Calculated properties

Within BEEF-vdW, PbBi2S4 (R-3m) is found to have an electron band mass of 0.25 m0. Within sX-LDA, AcAt3 (P63/m) is found to have an electron band mass of 0.74 m0. Within r²SCAN, RbK2H2F (I4/mmm) is found to have an electron band mass of 0.83 m0. Within TASK, MoTe2 (molybdenum ditelluride) (P-6m2) is found to have an electron band mass of 0.77 m0. Sr5N2S2 (C2/m) was studied in SG4, where its electron band mass equals 0.27 m0. Ag2BiSbF8 (I4/mmm) was studied in HSE, where its electron band mass equals 0.51 m0. Within GGA-PBEsol, Ca3CdO2S2 (Pmm2) is found to have an electron band mass of 0.28 m0. NaTaN2 (I-42d) was studied in TASK, where its electron band mass equals 0.65 m0.